{"compound": "silyl-transfer reaction TaBr5 + Si2Cl6 → Ta(SiCl3)Br4 + SiBrCl3 in the gas phase", "method": "PBE0-D3(BJ)//ωB97X-D3(BJ)", "remark": "not checked against measurements", "298 K activation enthalpy for the singlet channel measured from the separated-reactant asymptote [kJ mol⁻¹]": 165.6}
{"compound": "gas-phase ligand scrambling SiH2(CH3)2 + SiH4 → 2 SiH3CH3", "method": "PBE0-D3(BJ)//ωB97X-D3(BJ)", "remark": "not checked against measurements", "298 K activation enthalpy for the singlet channel measured from the separated-reactant asymptote [kJ mol⁻¹]": 270.7}
{"compound": "gas-phase reaction Ru(dmpd)2 + SiH(NH2)3 → RuH(dmpd) + Si(NH2)3(CH(C(CH2)(CH3))2)", "system": "second reactant: a molecular model of a hydride on nitride; surface modeled: silicon nitride; dmpd: 2,4-dimethylpentadienyl", "method": "PBE0-D3(BJ)//ωB97X-D3(BJ)", "remark": "not checked against measurements; the saddle lies below the separated products; another of the model's groups binds in the highest saddle, which may lie too low", "298 K activation enthalpy for the singlet channel measured from the separated-reactant asymptote [kJ mol⁻¹]": 155.1}
{"compound": "formation of SiH2I and SiCl3I from SiH2I2 and SiCl3 via gas-phase abstraction", "method": "PW6B95-D3(BJ)//ωB97X-D3(BJ)", "remark": "the same calculation in ωB97M-V missed its lab check on activation energies", "ΔH‡(298 K) relative to separated reactants on the doublet surface [kJ mol⁻¹]": 4.4}
{"compound": "formation of IrH(SiH2Cl)Cl(PF3)3 from IrH(PF3)3 and SiH2Cl2 by gas-phase oxidative addition", "method": "r²SCAN-D4//ωB97X-D3(BJ)", "remark": "the same calculation in ωB97M-V missed its lab check on activation energies", "298 K activation enthalpy for the singlet channel measured from the separated-reactant asymptote [kJ mol⁻¹]": 11.0}
{"compound": "gas-phase reaction W(CH3O)Cl5 + CH3OH → W(CH3O)2Cl4 + HCl", "method": "r²SCAN-D4//ωB97X-D3(BJ) (ωB97X-V for some structures)", "remark": "the same calculation in ωB97M-V missed its lab check on activation energies; part of the path wasn't followed, so the barrier may be higher", "298 K activation enthalpy for the singlet channel measured from the separated-reactant asymptote [kJ mol⁻¹]": 53.3}
{"compound": "vapor-phase ligand metathesis of TaHBr4 with SiH4 giving TaH2Br3 and SiH3Br", "method": "PBE0-D3(BJ)//ωB97X-D3(BJ)", "remark": "not checked against measurements", "298 K activation enthalpy for the singlet channel measured from the separated-reactant asymptote [kJ mol⁻¹]": 73.7}
{"compound": "gas-phase reaction SiH3N(CH3)2 + PH3 → PH2SiH3 + HN(CH3)2", "method": "r²SCAN-D4//ωB97X-D3(BJ)", "remark": "the same calculation in ωB97M-V missed its lab check on activation energies", "298 K activation enthalpy for the singlet channel measured from the separated-reactant asymptote [kJ mol⁻¹]": 117.2}
{"compound": "the gas-phase ligand exchange RuF5 + GeH4 → RuHF4 + GeH3F", "method": "r²SCAN-D4//ωB97X-D3(BJ)", "remark": "not checked against measurements", "H(TS) − H(separated reactants) at 298 K on the quartet path [kJ mol⁻¹]": -40.0}
{"compound": "silyl-transfer reaction RuCl4 + SiHCl3 → Ru(SiCl3)Cl3 + HCl in the gas phase", "method": "ωB97M-V//ωB97X-D3(BJ)", "remark": "not checked against measurements; a ground state's spin is unsure", "298 K activation enthalpy for the singlet channel measured from the separated-reactant asymptote [kJ mol⁻¹]": 104.5}
{"compound": "the gas-phase protolysis IrCl3 + HN(CH3)2 → Ir(N(CH3)2)Cl2 + HCl", "method": "PW6B95-D3(BJ)//ωB97X-D3(BJ)", "remark": "the same calculation in ωB97M-V missed its lab check on activation energies; strong spin-orbit coupling is left out", "activation enthalpy at 298 K relative to the separated reactants on the triplet surface [kJ mol⁻¹]": -22.6}
{"compound": "the gas-phase protolysis SiHCl2NH2 + NH3 → SiHCl(NH2)2 + HCl", "method": "CCSD(T)//ωB97X-D3(BJ)", "remark": "the same calculation in ωB97M-V missed its lab check on activation energies; the saddle lies below the separated products", "298 K activation enthalpy for the singlet channel measured from the separated-reactant asymptote [kJ mol⁻¹]": 22.1}
{"compound": "the gas-phase protolysis GeH2I2 + HI → GeHI3 + H2", "method": "PBE0-D3(BJ)//ωB97X-D3(BJ)", "remark": "the same calculation in ωB97M-V missed its lab check on activation energies", "298 K activation enthalpy for the singlet channel measured from the separated-reactant asymptote [kJ mol⁻¹]": 141.8}
{"compound": "gas-phase reaction HfCp2Cl2 + cyclo[CH2SiH2CH2SiH2] → Hf(CH2SiH2CH2SiH2Cl)Cp2Cl", "system": "second reactant: a molecular model of a carbosilane ring of two Si; surface modeled: a low-k organosilicate", "method": "ωB97M-V//ωB97X-D3(BJ)", "remark": "not checked against measurements; another of the model's groups binds in the highest saddle, which may lie too low", "298 K activation enthalpy for the singlet channel measured from the separated-reactant asymptote [kJ mol⁻¹]": 132.5}
{"compound": "gas-phase abstraction Ru(CH2CHCH2)2(cod) + OH → Ru(cyclo[CH2CH2CHCHCH2CHCHCH])(CH2CHCH2)2 + H2O", "system": "cod: 1,5-cyclooctadiene", "method": "ωB97M-V//ωB97X-D3(BJ)", "remark": "this method missed its lab check on activation energies", "ΔH‡(298 K) relative to separated reactants on the doublet surface [kJ mol⁻¹]": -6.1}
{"compound": "the gas-phase protolysis TiF4 + CH3C(O)OH → Ti(CH3C(O)O)F3 + HF", "method": "PBE0-D3(BJ)//ωB97X-D3(BJ)", "remark": "the same calculation in ωB97M-V missed its lab check on activation energies; the saddle lies below the separated products", "298 K activation enthalpy for the singlet channel measured from the separated-reactant asymptote [kJ mol⁻¹]": 19.4}
{"compound": "the gas-phase protolysis RuCp2 + CH3C(O)OH → Ru(CH3C(O)O)Cp + CpH", "method": "PW6B95-D3(BJ)//ωB97X-D3(BJ)", "remark": "the same calculation in ωB97M-V missed its lab check on activation energies; the saddle lies below the separated products", "298 K activation enthalpy for the singlet channel measured from the separated-reactant asymptote [kJ mol⁻¹]": 194.7}
{"compound": "gas-phase oxidative addition IrCp + CH3OH → IrH(CH3O)Cp", "method": "ωB97M-V//ωB97X-D3(BJ)", "remark": "this method missed its lab check on activation energies; strong spin-orbit coupling is left out", "activation enthalpy at 298 K relative to the separated reactants on the triplet surface [kJ mol⁻¹]": -40.9}
{"compound": "silyl-transfer reaction WOCl4 + Si2Cl6 → WO(SiCl3)Cl3 + SiCl4 in the gas phase", "method": "PW6B95-D3(BJ)//ωB97X-D3(BJ)", "remark": "not checked against measurements", "298 K activation enthalpy for the singlet channel measured from the separated-reactant asymptote [kJ mol⁻¹]": 174.8}
{"compound": "gas-phase oxidative addition Ru(cymene) + HBr → RuH(cymene)Br", "system": "cymene: p-cymene", "method": "ωB97M-V//ωB97X-D3(BJ) (ωB97X-V for some structures)", "remark": "this method missed its lab check on activation energies; spin-contaminated", "298 K activation enthalpy for the singlet channel measured from the separated-reactant asymptote [kJ mol⁻¹]": -20.0}
{"compound": "gas-phase oxidative addition Rh(EtCp) + CH3OH → RhH(CH3O)(EtCp)", "method": "ωB97M-V//ωB97X-D3(BJ)", "remark": "this method missed its lab check on activation energies", "298 K activation enthalpy for the singlet channel measured from the separated-reactant asymptote [kJ mol⁻¹]": 8.8}
{"compound": "gas-phase protolysis Cu(acac)2 + (CH3)2NNH2 → Cu(CH3N(CH3)NH)(acac) + Hacac", "system": "Hacac: acetylacetone (enol), acac: acetylacetonate", "method": "ωB97M-V//ωB97X-D3(BJ)", "remark": "this method missed its lab check on activation energies; the saddle lies below the separated products", "ΔH‡(298 K) relative to separated reactants on the doublet surface [kJ mol⁻¹]": 41.8}
{"compound": "O-transfer channel of the gas-phase Rh(CH2CHCH2)(CO)2 + N2O reaction leading to RhO(CH2CHCH2)(CO)2 + N2", "method": "r²SCAN-D4//ωB97X-D3(BJ)", "remark": "the same calculation in ωB97M-V missed its lab check on activation energies; part of the path wasn't followed, so the barrier may be higher; a far lower saddle may exist", "298 K activation enthalpy for the singlet channel measured from the separated-reactant asymptote [kJ mol⁻¹]": 167.0}
{"compound": "silyl-transfer reaction SiBr4 + Si2Cl6 → SiBr3SiCl3 + SiBrCl3 in the gas phase", "method": "r²SCAN-D4//ωB97X-D3(BJ)", "remark": "not checked against measurements", "298 K activation enthalpy for the singlet channel measured from the separated-reactant asymptote [kJ mol⁻¹]": 318.7}
{"compound": "vapor-phase ligand metathesis of SiHI2CH3 with Al(CH3)3 giving SiI2(CH3)2 and AlH(CH3)2", "method": "PW6B95-D3(BJ)//ωB97X-D3(BJ)", "remark": "not checked against measurements", "298 K activation enthalpy for the singlet channel measured from the separated-reactant asymptote [kJ mol⁻¹]": 66.9}
{"compound": "vapor-phase GeH2 insertion into a bond of Si(CH3)4 producing CH3GeH2Si(CH3)2CH3", "method": "r²SCAN-D4//ωB97X-D3(BJ)", "remark": "the same calculation in ωB97M-V missed its lab check on activation energies", "298 K activation enthalpy for the singlet channel measured from the separated-reactant asymptote [kJ mol⁻¹]": 42.8}
{"compound": "isolated-molecule (gas-phase) reaction Sb(N(CH3)2)3 + CH3OH → Sb(N(CH3)2)2(CH3O) + HN(CH3)2", "method": "PBE0-D3(BJ)//ωB97X-D3(BJ)", "remark": "the same calculation in ωB97M-V missed its lab check on activation energies", "298 K activation enthalpy for the singlet channel measured from the separated-reactant asymptote [kJ mol⁻¹]": 4.2}
{"compound": "abstraction Ru(CH2CHCHCH2)(PhEt)(g) + NH2(g) → Ru(cyclo[C(CH2CH2)CHCHCHCHCH])(CH2CHCHCH2)(g) + NH3(g)", "system": "PhEt: ethylbenzene", "method": "PBE0-D3(BJ)//ωB97X-D3(BJ)", "remark": "the same calculation in ωB97M-V missed its lab check on activation energies", "ΔH‡(298 K) relative to separated reactants on the doublet surface [kJ mol⁻¹]": 14.8}
{"compound": "GeH3 + OH abstraction channel of the gas-phase O + GeH4 reaction", "method": "ωB97M-V//ωB97X-D3(BJ)", "remark": "this method missed its lab check on activation energies", "activation enthalpy at 298 K relative to the separated reactants on the triplet surface [kJ mol⁻¹]": -2.4}
{"compound": "vapor-phase ligand metathesis of CrO2Cl2 with SiH2Cl2 giving CrH(O)2Cl and SiHCl3", "method": "r²SCAN-D4//ωB97X-D3(BJ)", "remark": "not checked against measurements", "298 K activation enthalpy for the singlet channel measured from the separated-reactant asymptote [kJ mol⁻¹]": 95.5}
{"compound": "the gas-phase protolysis Sn(CH3O)Cl3 + CH3OH → Sn(CH3O)2Cl2 + HCl", "method": "CCSD(T)//ωB97X-D3(BJ)", "remark": "the same calculation in ωB97M-V missed its lab check on activation energies; the saddle lies below the separated products; its basis overbinds saddles with such heavy atoms, so the barrier is probably too low", "298 K activation enthalpy for the singlet channel measured from the separated-reactant asymptote [kJ mol⁻¹]": 38.0}
{"compound": "gas-phase oxygen transfer Rh(acac) + N2O → RhO(acac) + N2", "system": "acac: acetylacetonate", "method": "PBE0-D3(BJ)//ωB97X-D3(BJ)", "remark": "the same calculation in ωB97M-V missed its lab check on activation energies; a ground state's spin is unsure; a lower saddle may exist; a far lower saddle may exist", "activation enthalpy at 298 K relative to the separated reactants on the triplet surface [kJ mol⁻¹]": 0.3}